First-principles data

KSnMoF6 (space group P3, no. 143) / r2SCAN+U / Mo-site μ_spin magnitude (incl. SOC) 1.68 Bohr magnetons
URuAl (space group P-62m) / DFT (r2SCAN) / U-site μ_spin magnitude (incl. SOC) 1.71 Bohr magnetons / total spin magnetic moment with spin-orbit coupling 1.94 μB per formula unit